Computed values

When PdPt5Ag2 (space group No. 71) (+1.6% uniaxial strain along [001]) is calculated with r2SCAN meta-GGA, the lowest zone-centre optic mode frequency (negative when imaginary) is 70.01 cm-1.